With LAK on r²SCAN geometries, we obtain for an O atom (bonded to 2 Ga and 1 Zn at 1.81 to 1.92 Å) in a-InGaZnO4 (low density, 5.24 g/cc) (defect-free, quenched sample 5) (remark: such values missed their lab check; a learned potential made the glass) a nuclear quadrupole coupling constant C_Q of ¹⁷O of 5.23 MHz.